Computed values

AgCu2Bi4 (R-3m)
functional: r2SCAN
density of states within about 0.2 eV of the Fermi level: 0.450 states/eV per atom
shear modulus (Hill average): 12.15 GPa
Young's modulus (Hill average): 34.34 GPa
elastic constant C11: 86.45 GPa
elastic constant C12: 57.38 GPa
elastic constant C13: 62.31 GPa

MnAu5Sb (No. 123)
functional: HSE06
density of states within about 0.2 eV of the Fermi level: 0.333 states/eV per atom
spin polarisation near the Fermi level: -1.38 %
largest spin moment on one atom: 4.565 μB

Ca2NiZn2 (No. 71)
functional: LDA
density of states within about 0.2 eV of the Fermi level: 0.672 states/eV per atom

Ta3Ti3Ir2 (R32)
functional: r2SCAN+rVV10
density of states within about 0.2 eV of the Fermi level: 0.671 states/eV per atom

Ti3Sb4 (No. 139)
functional: vdW-DF2
density of states within about 0.2 eV of the Fermi level: 0.728 states/eV per atom

V2Rh3Pt (No. 65), +1.5% shear strain between [010] and [001]
functional: PBEsol
density of states within about 0.2 eV of the Fermi level: 0.973 states/eV per atom
energy relative to the unstrained cell: 1.396 meV/atom
shear stress: 2.219 GPa

BaYCu2Sn2 (P-3m1)
functional: SCAN
density of states within about 0.2 eV of the Fermi level: 0.424 states/eV per atom

Hf3VNi4 (No. 123)
functional: PBEsol
density of states within about 0.2 eV of the Fermi level: 1.037 states/eV per atom
spin polarisation near the Fermi level: 5.25 %
largest spin moment on one atom: 1.118 μB
magnetocrystalline anisotropy per volume (positive for an easy axis): -0.038 MJ/m³
orbital moment of the most magnetic element: 0.011 μB
shear modulus (Hill average): 38.83 GPa

Zr2WRu3Si3 (No. 38), -3% biaxial strain in the (001) plane
functional: SG4
density of states within about 0.2 eV of the Fermi level: 0.528 states/eV per atom
energy relative to the unstrained cell: 34.97 meV/atom
mean in-plane stress, positive in tension: -13.10 GPa

UNi2Sn (No. 225)
functional: PBEsol
density of states within about 0.2 eV of the Fermi level: 1.326 states/eV per atom
mean Fermi velocity: 1.776 10⁵ m/s
shear modulus (Hill average): 51.88 GPa
Young's modulus (Hill average): 140.8 GPa
elastic constant C11: 257.0 GPa
elastic constant C12: 116.7 GPa

ordered Hf0.5Zr0.5Fe2 (No. 216), +2% uniaxial strain along [001], other dimensions held
functional: PBEsol
density of states within about 0.2 eV of the Fermi level: 0.820 states/eV per atom
spin polarisation near the Fermi level: -13.14 %
largest spin moment on one atom: 1.755 μB
magnetocrystalline anisotropy (positive for an easy axis): 0.007 meV/atom
magnetocrystalline anisotropy per volume (positive for an easy axis): 0.079 MJ/m³
orbital moment of the most magnetic element: 0.048 μB

NaGaTe2 (No. 166)
functional: LDA
density of states within about 0.2 eV of the Fermi level: 0.326 states/eV per atom
mean Fermi velocity: 4.955 10⁵ m/s

Cr5Cu (P4/mmm)
functional: LDA
density of states within about 0.2 eV of the Fermi level: 1.008 states/eV per atom

Cd2SeTe (Pmmn)
functional: OFR2
density of states within about 0.2 eV of the Fermi level: 0.271 states/eV per atom

Ni2Cu2Al3 (I4mm), +2.4% biaxial strain in the (001) plane
functional: HSE06
density of states within about 0.2 eV of the Fermi level: 0.248 states/eV per atom
energy relative to the unstrained cell: 4.730 meV/atom
mean in-plane stress, positive in tension: 2.535 GPa

Ti5Mo4Ru (No. 123)
functional: r2SCAN
density of states within about 0.2 eV of the Fermi level: 1.296 states/eV per atom